{"formula": "clean (0001) surface of ruthenium", "case": "tetraisopropoxohafnium adsorbed on a full inhibitor layer of (dimethylamino)trimethylsilane (bound by SiMe3(NMe2) → SiC5H14N* + ½ H2; 1.9 per nm²), 1.57 nm² supercell", "xc": "optB88-vdW//r2SCAN+rVV10", "remark": "not checked against measurements", "non-dissociative adsorption energy (negative if bound) [eV]": -0.77}
{"formula": "amorphous Al2O3 with 7.2 OH per nm²", "case": "Mo(CO)6 adsorbed on a full inhibitor layer of (dimethylamino)trimethylsilane (bound by SiMe3(NMe2) + H* → SiC3H9* + C2H7N; 2.7 per nm²), 1.11 nm² cell", "xc": "HSE06-D3(BJ)//r2SCAN+rVV10", "remark": "not checked against measurements; one patch of a glass that a learned potential made; the slab has a lower form", "non-dissociative adsorption energy (negative if bound) [eV]": -0.71}
{"formula": "clean (111) surface of copper", "case": "isopropoxodimethylaluminium adsorbed on a full inhibitor layer of acetic acid (bound by AcOH → C2H3O2* + ½ H2; 6.7 per nm²), 1.48 nm² supercell", "xc": "rev-vdW-DF2//r2SCAN+rVV10", "remark": "not checked against measurements; the inhibitors move aside, over an unknown barrier", "non-dissociative adsorption energy (negative if bound) [eV]": -0.42}
{"formula": "amorphous Si3N4 film surface with NH2 and NH site densities of 4.3 and 4.3 nm⁻², respectively", "case": "Mo(CO)6 adsorbed, 1.16 nm² supercell", "xc": "ωB97M-V//r2SCAN+rVV10", "remark": "not checked against measurements; one patch of a glass that a learned potential made; the slab has a lower form", "non-dissociative adsorption energy (negative if bound) [eV]": -0.60}
{"formula": "amorphous SiO2 surface with an OH density of 4.1 nm⁻²", "case": "bis(diethylamino)silane adsorbed, 1.45 nm² supercell", "xc": "r2SCAN+rVV10", "remark": "not checked against measurements; one patch of a glass that a learned potential made; the reference surface relaxed to a lower form; the slab has a lower form", "non-dissociative adsorption energy (negative if bound) [eV]": -1.17}
{"formula": "bare Mo(110)", "case": "MoO2Cl2 adsorbed on a full inhibitor layer of acetic acid (bound by AcOH → C2H3O* + O* + ½ H2; 3.9 per nm²), less one molecule per cell,, 1.54 nm² cell", "xc": "optB88-vdW//r2SCAN+rVV10", "remark": "not checked against measurements", "non-dissociative adsorption energy (negative if bound) [eV]": -2.30}
{"formula": "hydroxylated m-ZrO2(-111) with 4.5 × 10¹⁴ bridging OH/cm²", "case": "MoCl5 adsorbed on a full inhibitor layer of trimethoxy(propyl)silane (bound by Si(nPr)(OMe)3 + H* → SiC5H13O2* + CH4O; 2.3 per nm²), 1.33 nm² supercell", "xc": "optB88-vdW//r2SCAN+rVV10", "remark": "not checked against measurements; includes a rearrangement of the surface", "non-dissociative adsorption energy (negative if bound) [eV]": -0.56}
{"formula": "clean (110) surface of tungsten", "case": "1,2-ethanedithiol adsorbed, 1.13 nm² supercell", "xc": "rev-vdW-DF2//r2SCAN+rVV10", "remark": "this method missed its lab check on desorption", "non-dissociative adsorption energy (negative if bound) [eV]": -2.73}
{"formula": "pristine (100) surface of TiN", "case": "RuO4 adsorbed on a full inhibitor layer of butanal (bound by butanal → C4H7O* + ½ H2; 5.6 per nm²), 1.78 nm² supercell", "xc": "r2SCAN+rVV10", "remark": "not checked against measurements; the adsorbed precursor is ionized, so this holds only at about one per cell", "non-dissociative adsorption energy (negative if bound) [eV]": -1.06}
{"formula": "amorphous HfO2 surface with an OH density of 6.7 nm⁻²", "case": "tetrakis(dimethylamido)hafnium adsorbed on a full inhibitor layer of aniline (bound by aniline + OH* → C6H6N* + H2O; 4.2 per nm²), 1.19 nm² supercell", "xc": "r2SCAN+rVV10", "remark": "not checked against measurements; one patch of a glass that a learned potential made", "non-dissociative adsorption energy (negative if bound) [eV]": -0.72}
{"formula": "amorphous TiO2 surface with an OH density of 4.1 nm⁻²", "case": "HfCl4 adsorbed on a full inhibitor layer of (dimethylamino)trimethylsilane (bound by SiMe3(NMe2) + H* → SiC3H9* + C2H7N; 3.4 per nm²), 1.46 nm² supercell", "xc": "r2SCAN+rVV10", "remark": "not checked against measurements; it binds more strongly between the inhibitors; one patch of a glass that a learned potential made", "non-dissociative adsorption energy (negative if bound) [eV]": -0.44}
{"formula": "amorphous Ta2O5 with an OH density of 4.7 per nm², holding the product of O-H* + MoO2Cl2 → O-MoO2Cl* + HCl", "case": "H2 adsorbed, 1.27 nm² supercell", "xc": "HSE06-D3(BJ)//r2SCAN+rVV10", "remark": "not checked against measurements; one patch of a glass that a learned potential made; the precursor's own reaction is doubtful; the reference surface relaxed to a lower form; the slab has a lower form", "non-dissociative adsorption energy (negative if bound) [eV]": -0.11}